Computed values

[r2SCAN0] hibonite (CaAl₁₂O₁₉): theoretical band gap Eg = 7.88 eV
[DFT-r2SCAN] Ta₂N (P3̄m1): room-temperature resistivity = 18.0 μΩ·cm; vs observed: Ta2N (hexagonal, P63/mmc): resistivity 263 μΩ cm
[r2SCAN+rVV10] CuCdSeI (Pna2₁): ΔEf = -0.42 eV per atom
[DFT-r2SCAN] ScTe (Fm3̄m): current spin polarization P (majority minus minority) = 0.00 %, smallest unscreened plasma frequency for any polarisation direction = 5.11 eV, largest principal plasma frequency = 5.11 eV, ρλ product = 11.3 10⁻¹⁶ Ω m², resistivity times electron mean free path along the axis where the product is smallest = 11.3 10⁻¹⁶ Ω m², ρλ figure of merit along the least favorable axis = 11.3 10⁻¹⁶ Ω m²
[Boltzmann equation in PET-OMat, on a structure that the potential relaxed and DFT didn't] Dy2MgReO6 (P21/c), temperature: 300 (remark: without scattering by spins): phonon thermal conductivity along the c axis at 300 K from the BTE with an ML potential = 2.78 W/mK
[a fit to the RPA's screening (on r2SCAN's bands)] CuSi₂P₃ (Cc): inverse screening radius = 1.28 Å⁻¹
[r2SCANh] CdGa₄As₄S (Cm) (remark: without LO-TO splitting): highest Γ-point phonon frequency = 310 cm-1
[DFT-r2SCAN] Mg₅Pd₂ (P6₃/mmc): compression modulus = 67 GPa
[DFT-r2SCAN] NiSi₃P₄ (I4̄2m): density = 3.20 g/cm^3, E_hull (compound itself excluded from the hull) = -14 meV per atom, cohesive energy = 4.32 eV per atom
[DFT-HSE06] MgZn₄O₅ (Cm), temperature: 300: largest eigenvalue of the κl tensor at 300 K (HSE06 + BTE) = 32.31 W/mK, directionally averaged lattice thermal conductivity κL of the isotopically pure crystal at 300 K from the HSE06 phonon BTE = 30.22 W/mK, proportion of heat-carrying phonon scattering due to 4-phonon interactions at 300 K (Peierls-Boltzmann equation, HSE06 hybrid functional) = 7.7 %, phonon mean-free-path at a normalised accumulated thermal conductivity of 0.5 at 300 K (Peierls–Boltzmann equation, HSE06) = 192.6 nm, κL along a at 300 K (HSE06, BTE) = 25.94 W/mK, κph,b (300 K, HSE06 BTE) = 32.31 W/mK
[r2SCAN+rVV10] ZnInGaTe₄ (I4̄): highest zone-centre vibrational wavenumber excluding the longitudinal-optical (LO) shift = 211 cm-1, Raman shift of the strongest line from 120 to 400 cm⁻¹ = 129 cm-1, dS/dΩ of the strongest Raman line within 120–400 cm⁻¹ = 3422.8 10⁻⁹ per cm and steradian, area of the most intense Raman band in the 120–400 cm⁻¹ range as a percentage of the full-spectrum area = 13 %, total Raman dS/dΩ (non-LO modes, 120–400 cm⁻¹) = 6929.9 10⁻⁹ per cm and steradian
[G0W0@r2SCAN] Co2Ga2Ge (P-3m1): G0W0 electron lifetime at 2 eV = 7.3 fs, mean free path for inelastic scattering of 2 eV electrons at the G0W0 level = 3.9 nm, mean free path for inelastic scattering of 5 eV electrons at the G0W0 level = 2.3 nm, G0W0 hole lifetime at 2 eV = 2.4 fs, inelastic scattering length of holes at 2 eV in the G0W0 approximation = 0.4 nm